Compound & Space group & Case & experimental value & Theory & Remark & Formation energy [eV/atom] \\
\hline
Sb$_2$B$_2$PAs$_3$ & Cm, monoclinic & - & - & GGA-PBEsol & - & 0.12 \\
C$_{12}$H$_{12}$Br$_{12}$ & P$\bar{1}$, triclinic & - & - & r²SCAN+rVV10 & - & -0.11 \\
NbRu$_5$CuAl$_5$ & I$\bar{4}$m2, tetragonal & - & - & r²SCAN & - & -0.69 \\
InGaSe2Te & Cm & - & - & r²SCAN+D3(BJ) & - & -0.50 \\
HfTaW2C4 & C2/m & - & - & vdW-DF-cx & doubtful: it includes the strain energy of another functional's geometry & -0.42 \\
MoNi3 & P63/mmc & - & - & optB88-vdW & - & -0.05 \\
NaTbO$_2$ & R$\bar{3}$m, rhombohedral & - & - & GGA-PBEsol & - & -2.82 \\
Pt$_3$Ni & P4/mmm, tetragonal & - & - & MS-B86bl & - & -0.10 \\
HfZrVS$_6$ & P312, trigonal & - & - & r²SCAN+D3(BJ) & - & -1.55 \\
LiNb$_3$O$_8$ & P2$_1$/c, monoclinic & - & - & optB88-vdW & doubtful: it includes the strain energy of another functional's geometry & -2.96 \\
Mg$_2$RuPdZn & Imm2, orthorhombic & - & - & vdW-DF2 & doubtful: it includes the strain energy of another functional's geometry & -0.31 \\
PbSn$_2$ZnTe$_4$ & Pmm2, orthorhombic & - & - & mBEEF & doubtful: it includes the strain energy of another functional's geometry & -0.23 \\
TiCr$_5$Ga$_2$ & P$\bar{4}$m2, tetragonal & - & - & PET-OMat-S (machine-learned potential) & - & -0.04 \\
Ca$_3$Ta$_2$O$_3$Te$_4$ & P6$_3$, hexagonal & - & - & r²SCAN & - & -1.90 \\
Pd$_2$Pt$_2$Cu & Cmcm, orthorhombic & - & - & r²SCAN & - & -0.07 \\
Ir3Se4 & R-3m & - & - & PET-OMat-S (machine-learned potential) & doubtful: it includes the strain energy of another functional's geometry & -0.05 \\
TaTiNbW$_4$Cr & R$\bar{3}$m, rhombohedral & R$\bar{3}$m ordered phase, 100% dissimilar pairs & - & DFT-LDA & doubtful: it includes the strain energy of another functional's geometry & 0.02 \\
Zr$_2$Si & I4/mmm, tetragonal & - & Zr2Si (I4/mcm): formation enthalpy -210 kJ/mol (298 K) & DFT-LDA & doubtful: it includes the strain energy of another functional's geometry & -0.75 \\
NbPt$_2$Ni & I4/mmm, tetragonal & - & - & GAM & - & -0.48 \\
SrZn$_3$Ga & I4mm, tetragonal & - & - & WC & - & -0.31 \\
Ga$_3$As$_2$Sb & P$\bar{3}$m1, trigonal & - & - & HSE & doubtful: it includes the strain energy of another functional's geometry & -0.03 \\
GaAl$_5$P$_5$As & P3m1, trigonal & - & - & PET-OMat-S (machine-learned potential) & - & -0.57 \\
PdAgSn$_6$ & R$\bar{3}$, rhombohedral & - & - & DFT-LDA & doubtful: it includes the strain energy of another functional's geometry & -0.09 \\
Cd$_7$SSe$_4$Te$_2$ & R$\bar{3}$m, rhombohedral & - & - & GGA-PBEsol & - & -0.40 \\
V$_2$RhPt & P4/mmm, tetragonal & - & - & HSE & - & -0.57 \\
TiCu$_6$Al & Pmm2, orthorhombic & - & - & GGA-PBEsol & - & -0.13 \\
VSnNbS$_6$ & Cm, monoclinic & - & - & r²SCAN+D3(BJ) & - & -0.94 \\
Pd$_8$CuNiIn$_6$ & I4/mmm, tetragonal & - & - & GGA-PBEsol & - & -0.43 \\
SrCa3Ag4 & P3m1 & - & - & GGA-PBEsol & - & -0.17 \\
ordered PtGeTe$_{0.5}$Se$_{0.5}$ & P2$_1$, monoclinic & - & - & GGA-PBEsol & - & -0.50 \\
Ba2FeZnN & P4/mmm & - & - & SevenNet-l3i5 (machine-learned potential) & not the ground state & -0.25 \\
HfZrTi2Si8 & Pm & - & - & SevenNet-l3i5 (machine-learned potential) & - & -0.58 \\